Calculated properties

Crystal, Space group, Case, Method, Remark, Result
2H-tungsten ditelluride, -, "(0001) in-plane biaxial strain of +1.5%, no out-of-plane cell relaxation", rev-vdW-DF2, -, reciprocal of the direction-averaged inverse hole effective mass 1.176 m0; energy difference ΔE with respect to the unstrained lattice 5.333 meV per atom; average in-plane stress (tensile positive) 2.232 GPa
AlGaMgO4, R3m, 9 GPa, vdW-DF-C09, -, reciprocal of the direction-averaged inverse hole effective mass 1.028 m0
LiBiHf2O6, I-42m, 16 GPa, DFT-PBE, doubtful, reciprocal of the direction-averaged inverse hole effective mass 1.098 m0
Mg2SnSiN4, I-4, -, DFT (LDA), -, reciprocal of the direction-averaged inverse hole effective mass 1.042 m0
Bi2FeAlO6, R3, "+1.5% biaxial strain in the (0001) plane, other dimensions held", DFT-PBE, doubtful, reciprocal of the direction-averaged inverse hole effective mass 6.293 m0
TaNO, C2/m, -, DFT-PBEsol, doubtful, reciprocal of the direction-averaged inverse hole effective mass 1.067 m0
Cd2AlIn3O8, R-3m, -, DFT-PBE, doubtful, reciprocal of the direction-averaged inverse hole effective mass 1.605 m0
Ta2O5, Pmm2, +1% biaxial strain in the (001) plane, DFT-PBE, -, reciprocal of the direction-averaged inverse hole effective mass 1.868 m0; energy difference ΔE with respect to the unstrained lattice 2.579 meV per atom; average in-plane stress (tensile positive) 3.600 GPa
GeSiO2S2, C2, strained +1.5% in shear between [010] and [100], DFT-PBEsol, doubtful, reciprocal of the direction-averaged inverse hole effective mass 2.172 m0
GaAlN2, Cm, +1% uniaxial strain along [010], DFT-PBEsol, -, reciprocal of the direction-averaged inverse hole effective mass 0.601 m0; energy difference ΔE with respect to the unstrained lattice 0.983 meV per atom; stress along the uniaxial loading direction (positive for tension) 2.981 GPa
ZrSi7C8, P3m1, -, GFN1-xTB (tight binding), -, reciprocal of the direction-averaged inverse hole effective mass 1.264 m0
LuGaAl2O6, R3, under biaxial strain of +1.2% in the (10-10) plane, DFT-PBE, doubtful, reciprocal of the direction-averaged inverse hole effective mass 2.946 m0